LAK ΔSCF on r2SCAN geometries gives a Zn atom (with a share of the trapped electrons; neighbours O at 2.01, 2.01 and 2.26 Å; nearest metal Zn at 2.44 Å; 2.42 Å from the defect) at an O vacancy (charge 0; the missing O was bonded to 1 Ga and 2 Zn; nearest metals Zn at 1.8 Å, Zn at 2.4 Å, Ga at 3.5 Å, Zn at 3.6 Å and Zn at 3.6 Å) in amorphous InGaZnO4 (remark: not checked against measurements; a learned potential made the glass; it may ionize in a larger cell; includes a lasting rearrangement of the glass) a Zn 2p core-level shift (CLS) from the mean Zn binding energy in the pristine film of -0.78 eV.